bare (0001)-oriented ruthenium surface, surface Ru atom (bonded to 9 Ru, and to I and Hf of the adsorbate; 0.1 Å above the adsorbate-free surface's top heavy atom; one of 2 alike) beside intact adsorbed HfI4, surface concentration Γ = 0.99 nm⁻²; r2SCAN ΔSCF on r2SCAN+rVV10 geometries (remark: its lab check passed, but had no case like this; partly dissociated, with a bond stretched by over 18%); binding energy Eb of the ruthenium 3d5/2 level with respect to the Fermi energy after calibration to one experimental line: 279.63 eV; Ru 3d5/2 BE shift from the substrate signal: -0.36 eV; initial-state part of BE(Ru 3d5/2) − BE(substrate Ru 3d5/2): -0.35 eV; final-state term of ΔEB(Ru 3d5/2) relative to the substrate peak: -0.01 eV